Simulation summary

Q: What does rev-vdW-DF2 give for Mo2Nb2Se3Te5 (No. 156) (remark: doubtful)?
A: The density of states within about 0.4 eV of the Fermi energy is 0.483 states/eV per atom.